First-principles data

Calculations on the reaction O-H* + Mo(MeCp)(CO)2(NO) → O-Mo(CO)2(NO)* + MeCpH (Mo(MeCp)(CO)2(NO) = dicarbonyl(methylcyclopentadienyl)(nitrosyl)molybdenum) on amorphous SiO2 with 4.1 OH per nm² (1.45 nm² cell) with r2SCAN+rVV10 (remark: one patch of a glass that a learned potential made; the slab has a lower form) yield a length of the new Mo-O bond in the product of 2.02 Å.

With r2SCAN+rVV10, we obtain for the reaction O-H* + MoCl5 → O-MoCl4* + HCl (first ligand exchange) on (0001)-oriented α-Al$_2$O$_3$ with a hydroxylated surface, 15.3 bridge-bonded OH per nm² (cell cross-section 1.37 nm² parallel to the surface) a length of the new Mo-O bond in the product of 1.70 Å.

With r2SCAN+rVV10, we obtain for the reaction O-H* + MoOF4 → O-MoOF3* + HF on a-HfO$_2$ (6.7 OH/nm²) (cell footprint 1.19 nm²) (remark: one patch of a glass that a learned potential made) a length of the new Mo-O bond in the product of 1.76 Å.

With r2SCAN+rVV10, we obtain for the reaction O-H* + MoO2Cl2 → O-MoO2Cl* + HCl (first ligand exchange) on GaN(0001), with OH on three in four of the top Ga atoms and H2O on the rest (cell cross-section 1.05 nm² parallel to the surface) (remark: other bonds change too; the polar slab has an unscreened field) a length of the new Mo-O bond in the product of 1.83 Å.

Calculations on the reaction Mo(cht)(CO)3 → Mo(cht)(CO)2* + CO (Mo(cht)(CO)3 = tricarbonyl(cycloheptatriene)molybdenum) on Cu$_2$O(100) with bridging OH at an areal density of 5.6/nm², standing in for copper's native oxide (cell footprint 1.43 nm²) with r2SCAN+rVV10 yield a length of the new Mo-O bond in the product of 2.26 Å.

Calculations on the reaction Mo(cht)(CO)3 → Mo(cht)(CO)2* + CO (Mo(cht)(CO)3 = tricarbonyl(cycloheptatriene)molybdenum) on H/O/TiN(111) with a full O layer on the next-layer N sites and an H:O ratio of 1:3, H sitting on O (cell footprint 0.93 nm²) with r2SCAN+rVV10 yield a length of the new Mo-O bond in the product of 2.33 Å.

Calculations on the reaction O-H* + MoOCl4 → O-MoOCl3* + HCl on 4H-SiC(0001), with one OH on each top Si atom (0.98 nm² cell) with r2SCAN+rVV10 (remark: on the hexagonally stacked one of this polytype's two terraces) yield a length of the new Mo-O bond in the product of 1.90 Å.

Calculations on the reaction O-MoO2Cl* + H2O → O-MoO2(OH)* + HCl (co-reactant's ligand exchange; following O-H* + MoO2Cl2 → O-MoO2Cl* + HCl; the grafted Mo is bonded to one O and one OH of the surface) on amorphous InGaZnO4 with 6.9 OH per nm² (1.16 nm² cell) with r2SCAN+rVV10 (remark: one patch of a glass that a learned potential made) yield a length of the new Mo-O bond in the product of 1.94 Å.